formula & space group & method & result \\
\hline
magnesium mercury cadmium telluride (MgHg$_2$Cd$_2$Te$_5$) & I$\bar{4}$m2 & r2SCAN & highest vibration at Γ, without the longitudinal shift 264 cm⁻¹ \\
calcium zirconium titanium oxide (CaZrTi$_2$O$_7$) & P$\bar{1}$ & r2SCAN & highest vibration at Γ, without the longitudinal shift 832 cm⁻¹; strongest Raman line between 120 and 400 cm⁻¹ 176 cm⁻¹; scattering efficiency of the strongest Raman line between 120 and 400 cm⁻¹ 164.6 10⁻⁹ per cm and steradian; share of the strongest Raman line between 120 and 400 cm⁻¹ in the spectrum's area 7 %; scattering efficiency of all the Raman lines between 120 and 400 cm⁻¹, longitudinal ones aside 1320.0 10⁻⁹ per cm and steradian \\
Co$_2$YSiC & Cmcm & r2SCAN & highest vibration at Γ, without the longitudinal shift 919 cm⁻¹; lowest optical vibration 151 cm⁻¹; frequency of Y in step with its own copies 179.1 cm⁻¹ \\
BaPd2Sb2 & P4/nmm & r2SCAN & highest vibration at Γ, without the longitudinal shift 154 cm⁻¹; lowest optical vibration -23 cm⁻¹ \\